First-principles data

Q: What does r²SCAN give for an O atom (bonded to 1 Ga and 3 Zn at 1.86 to 2.15 Å) in amorphous In-Ga-Zn-O (In:Ga:Zn = 4:2:3) (defect-free, melt-quenched sample 4) (remark: such values missed their lab check; a learned potential made the glass; the sign means little, as η is near 1)?
A: The quadrupole coupling C_Q of ¹⁷O is 2.09 MHz and the field-gradient asymmetry η is 0.99.

Task: estimate the rev-vdW-DF2 result for the elementary step CH2OH* + * → CHOH* + H* on W(110).
Answer: C-H distance in the transition state (breaking bond) 1.58 Å, magnitude of the transition state's imaginary frequency (rigid slab) 1018 cm-1, net Bader charge on the adsorbate in the transition state -0.82 e and zero-point correction to the forward barrier -0.12 eV

Task: estimate the r2SCAN on HSE06 geometries result for C on Si's site next to S on Si's site in diamond cubic Si in Fd-3m (charge +1, spin 1/2, about C3v symmetry, nucleus: Si with 4 Si at 2.36 Å, 7.19 Å from the atom with the most spin, mean of 3 alike) (remark: sensitive to the k-mesh).
Answer: net spin on the atom (in its Voronoi cell) 0.006 electrons

Q: What does r²SCAN give for a Ga atom (bonded to 4 O; 3.44 Å from the defect) at an O vacancy (charge +2; the missing O was bonded to 1 Ga and 2 Zn; nearest metals Zn at 2.5 Å, Zn at 2.5 Å, Ga at 2.9 Å, Ga at 3.1 Å and Ga at 3.4 Å) in non-crystalline Ga-Zn oxide of metal composition Ga:Zn = 1:2 (remark: such values missed their lab check; a learned potential made the glass; includes a lasting rearrangement of the glass; the sign means little, as η is near 1)?
A: The quadrupole coupling C_Q of ⁷¹Ga is 11.5 MHz and the field-gradient asymmetry η is 0.96.

Task: estimate the rev-vdW-DF2//r2SCAN+rVV10 result for dicobalt hexacarbonyl tert-butylacetylene adsorbed on bare monoclinic HfO2(-111) (not dissociated, surface concentration 0.76E14 cm-2) (remark: not checked against measurements; at best metastable, as a reacted form is lower in r2SCAN+rVV10).
Answer: adsorption energy (negative if bound) -1.39 eV

Task: estimate the RPBE at r2SCAN's lattice result for a H–Al defect pair (H(i)–Al(Ga)) in β-gallium oxide (+1 charge state, 6-fold coordinated Ga site, Cs symmetry).
Answer: bond length H-O (at the defect) 0.980 Å, distance H···O (to the nearest acceptor that the defect's H faces) 2.132 Å and mean distance from Al to 3 O neighbours (for the defect's Al) 1.889 Å

Q: What does PBEsol give for La-doped wurtzite Al0.67Sc0.33N with La on 8.33% of cation sites ((0001) film, εxx = εyy = +1%, single SQS cell (Al28Sc16La4N48), single ferroelectric domain) (remark: not checked against measurements)?
A: The elastic constant C11 is 236 GPa, the elastic constant C12 is 131 GPa, the elastic constant C13 is 120 GPa, the elastic constant C33 is 177 GPa and the elastic constant C44 is 83 GPa.

Task: estimate the r2SCAN+rVV10 result for MeNH2 adsorbed on fluorinated α-Al2O3(0001), with 15.3 bridging F per nm² (not dissociated, surface concentration 0.73E14 cm-2).
Answer: shortest nonbonded distance from adsorbate N to surface Al 3.04 Å, largest change in C-H bond length on adsorption -0.008 Å, largest change in C-N bond length on adsorption 0.001 Å and largest change in N-H bond length on adsorption 0.001 Å

Q: What does r2SCAN+rVV10 give for one Ir atom on free-standing graphene with a single C vacancy, at 4% biaxial tension (where it lands)?
A: The Bader charge of Ir is 0.49 e, the Hirshfeld moment of Ir is 0.38 μB, the net spin moment is 1 μB and the shortest Ir-C distance is 1.89 Å.

Q: What does ωB97X-D3(BJ) give for gaseous Ru(CO)4(NMe3) (name: tetracarbonyl(trimethylamine)ruthenium)?
A: The largest C-Ru-N angle is 180 degrees.

Q: What does HSE06 give for In_i (within the layer) in free-standing single-layer InSe?
A: The most stable charge with Fermi level in mid gap is 1 e, the highest stable charge is 1 e and the lowest stable charge is -1 e.

Task: estimate the RPBE + dilute-defect thermodynamics result for a native Hf interstitial (Hf(i)) in orthorhombic AlHf in Cmcm (lowest-energy non-dumbbell interstitial found, in an open site) (remark: not checked against measurements).
Answer: effective (Arrhenius) formation energy at 300 °C (stoichiometric crystal) 4.09 eV, effective (Arrhenius) formation energy at 300 °C (0.2 at.% excess Al) 4.68 eV and effective (Arrhenius) formation energy at 300 °C (0.2 at.% excess Hf) 3.49 eV

Task: estimate the r2SCAN+rVV10//rev-vdW-DF2 result for the reaction Ru(C6H6)(chd)* → Ru(cyclo[CH2CHCHCHCHCH])(C6H6)* + H* on Ru(0001) (chd: 1,3-cyclohexadiene) (remark: this method puts whole depositions too far uphill).
Answer: reaction energy (each species adsorbed separately) -2.85 eV

Q: What does B2GP-PLYP-D3(BJ)//ωB97X-D3(BJ) give for the gas-phase dissociative electron attachment e⁻ + Ru(MeCp)(dmpd) → Ru(MeCp)⁻ + dmpd (dmpd: 2,4-dimethylpentadienyl) (remark: not checked against measurements; a ground state's spin is unsure; spin-contaminated)?
A: The thermochemical threshold energy at 0 K is 5.20 eV.

Task: estimate the PBEsol + dilute-defect thermodynamics with r2SCAN vibrations result for hafnium antisite on the silicon site paired with silicon interstitial in orthorhombic hafnium monosilicide in Pnma (most stable of the geometries considered) (remark: not checked against measurements).
Answer: log10 of the equilibrium concentration per lattice site at 400 °C (stoichiometric crystal) -53.8, log10 of the equilibrium concentration per lattice site at 400 °C (0.2 at.% excess Hf) -39.2 and log10 of the equilibrium concentration per lattice site at 400 °C (0.2 at.% excess Si) -62.7

Task: estimate the rev-vdW-DF2 result for the reaction CH2CHCCH* → CHCHCCH* + H* on Ni/Si-terminated NiSi(010) (axes b < a < c).
Answer: C-H distance in the transition state (breaking bond) 1.64 Å, magnitude of the transition state's imaginary frequency (rigid slab) 681 cm-1, net Bader charge on the adsorbate in the transition state -2.08 e and zero-point correction to the forward barrier -0.18 eV

Q: What does ωB97M-V//ωB97X-D3(BJ) give for the gas-phase ion-pair formation e⁻ + SnH(OMe)3 → Sn(OMe)3⁺ + H⁻ + e⁻ (remark: not checked against measurements)?
A: The thermochemical threshold energy at 0 K is 9.86 eV.

Q: What does transition-state theory on r2SCAN+rVV10 give for a single Ta adatom on TiN(111), with a full layer of O in the places of the next N (remark: this method missed its lab check on barriers; an idealized termination; the prefactor is assumed, and may be tenfold off)?
A: The rate per path of hopping in the easiest direction (25 °C) is 5.8e-09 s⁻¹, the rate per path of hopping in the easiest direction (100 °C) is 0.00012 s⁻¹, the rate per path of hopping in the easiest direction (250 °C) is 11 s⁻¹ and the rate per path of hopping in the easiest direction (400 °C) is 6800 s⁻¹.

Task: estimate the r2SCAN+rVV10 result for the reaction RuCp2 → C10H9Ru* + H* (by C-H scission; RuCp2 = bis(cyclopentadienyl)ruthenium) at a full inhibitor layer of acetic acid (bound by AcOH → C2H3O2* + ½ H2; 6.7 per nm²), less one molecule per cell, on clean (111) surface of copper (1.48 nm² surface unit cell) (remark: not checked against measurements; the inhibitors move aside, over an unknown barrier).
Answer: reaction energy (from the separated reactants to the adsorbed products) 1.40 eV

Q: What does LAK on r2SCAN geometries give for an O atom (bonded to 1 Ga and 2 Zn; 2.73 Å from the defect) at interstitial H (charge -1; as H on metal; nearest metals Zn at 1.7 Å, Zn at 1.7 Å, Ga at 3.3 Å, Zn at 3.5 Å and In at 3.7 Å) in underdense amorphous InGaZnO4 of density 5.53 g/cm³ (remark: such values missed their lab check; a learned potential made the glass; usually not the lowest form at this charge)?
A: The quadrupole coupling C_Q of ¹⁷O is 5.32 MHz.

Q: What does rev-vdW-DF2//r2SCAN+rVV10 give for the ligand transfer F* + AlCl(CH3)2 → Cl* + AlF(CH3)2, which hands Cl to a top Ca atom (originally bonded to 7 F) on CaF2 surface with (111) orientation (surface unit cell of 1.52 nm²) (remark: r2SCAN+rVV10 missed its lab check on barriers; a higher saddle may lie on the way; a lower path may exist)?
A: The activation barrier (from the adsorbed state) is 0.85 eV, the transition-state energy (relative to the separated reactants) is -0.65 eV, the reverse barrier (from the adsorbed products) is 1.28 eV and the overall barrier (largest rise from any state to a later one, desorption included) is 1.58 eV.

Task: estimate the rev-vdW-DF2//r2SCAN+rVV10 result for the reaction OH(surface) + 1/2 F2(g) → F(surface) + 1/2 O2(g) + 1/2 H2(g) on rearranged form of amorphous SiO2 with OH, after replacing 2.8 OH per nm² by F (1.45 nm² cell) (remark: not checked against measurements; one patch of a glass that a learned potential made).
Answer: mean reaction energy (from zero up to this coverage) -0.61 eV

Q: What does ωB97M(2)//PBE0-D3(BJ) give for the gas-phase reaction Zn(dmae)2 → Zn(dmae) + dmae (dmae: 2-dimethylaminoethoxo) (remark: not checked against measurements)?
A: The bond dissociation enthalpy at 298 K is 420.1 kJ/mol.

Task: estimate the PBE0-D3(BJ) on r2SCAN+rVV10 geometries result for the reaction Si-H + NH3 → Si-NH2 + H2 of one molecule with one Si-H bond in hydrogenated amorphous silicon carbonitride (a-SiCN:H, 21 at.% H, Si46N32C26H28 cell) (scission of one typical 1.47 Å bond, first shell of attacked Si: 1 H + 2 N + 1 C, of departing H: 1 Si) (remark: the same calculation in r2SCAN+rVV10 missed its lab check on reaction energies; the glass is a bond-switching model; this glass's gap and easiest reactions may be those of defects).
Answer: reaction energy (from the free gas and the empty glass, with the by-product removed to the gas, negative if favourable) 0.09 eV

Task: estimate the HSE06 + transition-state theory with a kT/h prefactor result for normal Ga-O bond near the interface of a-HfO2 on a-InGa3Zn2O8 (1.6 Å into the amorphous InGa3Zn2O8 from interface 2, total charge 0, reaction: Ga-O + H2O → Ga-OH + H-O) (remark: one path at one site in one model; not checked against measurements).
Answer: log10 of the zero-point-corrected forward rate per second (at 125 °C) -15.1, log10 of the zero-point-corrected forward rate per second (at 400 °C) -3.4, log10 of the zero-point-corrected reverse rate per second (at 125 °C) -13.0 and log10 of the zero-point-corrected reverse rate per second (at 400 °C) -2.2

Q: What does HSE06+rVV10 on r2SCAN+rVV10 geometries give for single W atom on unsupported graphene with a six-carbon hole (one ring) functionalized with H, one per rim atom on all 6 rim atoms (remark: not checked against measurements; a trap on the path costs more to leave)?
A: The barrier to pass through the sheet from where it lands is 0.85 eV.

Q: What does rev-vdW-DF2 give for an adlayer of CO on Al/Ni-terminated NiAl(110) (0.94 nm² cell)?
A: The work function (12.8 per nm²) is 5.60 eV and the mean Bader charge per adsorbate (12.8 per nm²) is -0.32 e.

Q: What does CCSD(T)//ωB97X-D3(BJ) give for gaseous RuCl2Br2 (name: dibromodichlororuthenium) (remark: not checked against measurements)?
A: The vertical ionization energy is 9.22 eV, the adiabatic ionization energy is 9.25 eV, the vertical electron affinity is 2.96 eV, the adiabatic electron affinity is 4.09 eV and the anion vertical detachment energy is 4.67 eV.

Q: What does CCSD(T)//PBE0-D3(BJ) give for the gas-phase reaction HfMe4 + H2O → HfMe3(OH) + CH4 (remark: not checked against measurements)?
A: The reaction enthalpy at 298 K is -198.1 kJ/mol.

Task: estimate the scalar-relativistic r2SCAN result for an isolated P⁰–Sc⁰ atom pair (screened-to-unscreened ratio of the internuclear potential, for the lowest state found) (remark: not checked against measurements).
Answer: screening function (0.45 Å apart) 0.0955, screening function (0.5 Å apart) 0.0793, screening function (0.6 Å apart) 0.0575, screening function (0.7 Å apart) 0.0439, screening function (0.8 Å apart) 0.0331 and screening function (0.9 Å apart) 0.0237

Q: What does B2GP-PLYP-D3(BJ)//ωB97X-D3(BJ) give for the gas-phase dissociative electron attachment e⁻ + SiF3(OPh) → SiF2(OPh) + F⁻ (remark: not checked against measurements)?
A: The thermochemical threshold energy at 0 K is 3.59 eV.

Task: estimate the ωB97M-V//ωB97X-D3(BJ) result for gaseous Ti(SH)⁻ (anion of: (sulfanyl)titanium).
Answer: ground-state spin multiplicity 3